DFT results

| compound | symmetry | theory | result |
|---|---|---|---|
| cubic ZrFe$_{4}$Al | F$\bar{4}$3m, cubic | r2SCAN | average Bader volume per Zr atom 13.6 Å3; average Bader volume per Fe atom 14.0 Å3; average Bader volume per Al atom 11.8 Å3 |
| orthorhombic Rb$_{2}$HPO$_{3}$ | Pnma, orthorhombic | r2SCAN | average Bader volume per Rb atom 26.6 Å3; average Bader volume per H atom 12.6 Å3; average Bader volume per P atom 3.8 Å3; average Bader volume per O atom 18.9 Å3 |
| cubic K$_{4}$MgU$_{3}$O$_{12}$ | Im$\bar{3}$m, cubic | r2SCAN | average Bader volume per K atom 18.0 Å3; average Bader volume per Mg atom 5.6 Å3; average Bader volume per U atom 13.9 Å3; average Bader volume per O atom 15.4 Å3 |
| Mg2MnPd4Sb | R-3m | r2SCAN | average Bader volume per Mg atom 5.5 Å3; average Bader volume per Mn atom 12.5 Å3; average Bader volume per Pd atom 21.4 Å3; average Bader volume per Sb atom 20.8 Å3 |
| hexagonal DyPdIn | P$\bar{6}$2m, hexagonal | r2SCAN | average Bader volume per Dy atom 17.2 Å3; average Bader volume per Pd atom 24.3 Å3; average Bader volume per In atom 23.1 Å3 |
| cubic Mg$_{3}$Mn$_{2}$Ga | Fd$\bar{3}$m, cubic | r2SCAN | average Bader volume per Mg atom 9.2 Å3; average Bader volume per Mn atom 29.5 Å3; average Bader volume per Ga atom 24.3 Å3 |
| PdGe2 | Fm-3m | r2SCAN | average Bader volume per Pd atom 18.5 Å3; average Bader volume per Ge atom 17.9 Å3 |
| rhombohedral Sc$_{3}$Rh$_{4}$Cu | R$\bar{3}$m, rhombohedral | r2SCAN | average Bader volume per Sc atom 9.7 Å3; average Bader volume per Rh atom 20.4 Å3; average Bader volume per Cu atom 12.9 Å3 |
| orthorhombic Hf$_{4}$Ir$_{3}$Cu | Pmm2, orthorhombic | r2SCAN | average Bader volume per Hf atom 13.3 Å3; average Bader volume per Ir atom 23.5 Å3; average Bader volume per Cu atom 17.6 Å3 |
| Ni2GaTe3 | P-3m1 | r2SCAN+rVV10 | average Bader volume per Ni atom 13.3 Å3; average Bader volume per Ga atom 19.5 Å3; average Bader volume per Te atom 27.8 Å3 |
| rhombohedral C$_{36}$H$_{30}$Cl$_{6}$Te$_{3}$ | R$\bar{3}$, rhombohedral | r2SCAN+rVV10 | average Bader volume per C atom 11.7 Å3; average Bader volume per H atom 6.6 Å3; average Bader volume per Te atom 22.5 Å3; average Bader volume per Cl atom 33.3 Å3 |
| monoclinic C$_{7}$H$_{4}$Cl$_{2}$N$_{4}$ | P2$_{1}$/c, monoclinic | r2SCAN+rVV10 | average Bader volume per C atom 9.6 Å3; average Bader volume per H atom 5.7 Å3; average Bader volume per N atom 13.2 Å3; average Bader volume per Cl atom 29.5 Å3 |
| rhombohedral YFe$_{2}$Co | R$\bar{3}$m, rhombohedral | r2SCAN | average Bader volume per Y atom 15.0 Å3; average Bader volume per Fe atom 15.6 Å3; average Bader volume per Co atom 15.7 Å3 |
| monoclinic RuIrS$_{4}$ | P2$_{1}$/c, monoclinic | r2SCAN | average Bader volume per Ru atom 13.4 Å3; average Bader volume per Ir atom 15.1 Å3; average Bader volume per S atom 15.6 Å3 |
| BaPt2Zn2 | I4/mmm | r2SCAN | average Bader volume per Ba atom 24.1 Å3; average Bader volume per Pt atom 25.8 Å3; average Bader volume per Zn atom 14.4 Å3 |
| rhombohedral SrRhSi$_{2}$ | R$\bar{3}$m, rhombohedral | r2SCAN | average Bader volume per Sr atom 19.3 Å3; average Bader volume per Rh atom 23.1 Å3; average Bader volume per Si atom 19.0 Å3 |
| tetragonal TaNi$_{15}$Cu$_{4}$ | P4/mmm, tetragonal | r2SCAN | average Bader volume per Ta atom 12.0 Å3; average Bader volume per Ni atom 11.0 Å3; average Bader volume per Cu atom 10.6 Å3 |
| orthorhombic Cs$_{2}$LiHgBr$_{5}$ | Cmc2$_{1}$, orthorhombic | r2SCAN+rVV10 | average Bader volume per Cs atom 38.1 Å3; average Bader volume per Li atom 3.9 Å3; average Bader volume per Hg atom 22.2 Å3; average Bader volume per Br atom 41.4 Å3 |
| tetragonal Nb$_{4}$W$_{5}$Mo | P4/mmm, tetragonal | r2SCAN | average Bader volume per Nb atom 14.2 Å3; average Bader volume per W atom 18.8 Å3; average Bader volume per Mo atom 15.4 Å3 |
| hexagonal La$_{15}$FeGe$_{9}$ | P6$_{3}$mc, hexagonal | r2SCAN | average Bader volume per La atom 26.9 Å3; average Bader volume per Fe atom 20.2 Å3; average Bader volume per Ge atom 35.7 Å3 |
| rhombohedral lithium nitrate | R$\bar{3}$c, rhombohedral | r2SCAN | average Bader volume per Li atom 3.2 Å3; average Bader volume per N atom 5.2 Å3; average Bader volume per O atom 12.9 Å3 |
| monoclinic FrLuF$_{4}$ | C2/c, monoclinic | r2SCAN | average Bader volume per Fr atom 41.9 Å3; average Bader volume per Lu atom 12.5 Å3; average Bader volume per F atom 18.3 Å3 |
| rhombohedral Co$_{3}$Sn$_{2}$ | R$\bar{3}$m, rhombohedral | r2SCAN | average Bader volume per Co atom 12.6 Å3; average Bader volume per Sn atom 20.5 Å3 |
| rhombohedral Y$_{4}$Ru$_{2}$Cu | R$\bar{3}$m, rhombohedral | r2SCAN | average Bader volume per Y atom 17.2 Å3; average Bader volume per Ru atom 33.8 Å3; average Bader volume per Cu atom 20.3 Å3 |
| orthorhombic Y$_{4}$SbS$_{2}$ | Cmcm, orthorhombic | r2SCAN | average Bader volume per Y atom 18.7 Å3; average Bader volume per Sb atom 43.2 Å3; average Bader volume per S atom 27.7 Å3 |
| NaPO3NH3 | P63 | r2SCAN | average Bader volume per Na atom 8.2 Å3; average Bader volume per P atom 3.2 Å3; average Bader volume per O atom 17.8 Å3; average Bader volume per N atom 14.3 Å3; average Bader volume per H atom 2.2 Å3 |
| orthorhombic Y$_{6}$O | Pnma, orthorhombic | r2SCAN | average Bader volume per Y atom 30.0 Å3; average Bader volume per O atom 13.7 Å3 |
| monoclinic SrLa$_{2}$YS$_{4}$ | P2/m, monoclinic | r2SCAN | average Bader volume per Sr atom 17.7 Å3; average Bader volume per La atom 23.1 Å3; average Bader volume per Y atom 16.0 Å3; average Bader volume per S atom 29.4 Å3 |
| monoclinic Ag$_{4}$SiSe$_{4}$ | Cm, monoclinic | r2SCAN | average Bader volume per Ag atom 20.2 Å3; average Bader volume per Si atom 8.5 Å3; average Bader volume per Se atom 29.1 Å3 |
| tetragonal Rb$_{2}$NaMg$_{2}$H$_{7}$ | I4/mmm, tetragonal | r2SCAN | average Bader volume per Rb atom 27.4 Å3; average Bader volume per Na atom 10.2 Å3; average Bader volume per Mg atom 6.0 Å3; average Bader volume per H atom 14.2 Å3 |
| cubic Nb$_{2}$CrRu | Fm$\bar{3}$m, cubic | r2SCAN | average Bader volume per Nb atom 14.1 Å3; average Bader volume per Cr atom 13.3 Å3; average Bader volume per Ru atom 19.5 Å3 |
| tetragonal Nb$_{6}$VCu | I4/mmm, tetragonal | r2SCAN | average Bader volume per Nb atom 17.5 Å3; average Bader volume per V atom 13.8 Å3; average Bader volume per Cu atom 15.9 Å3 |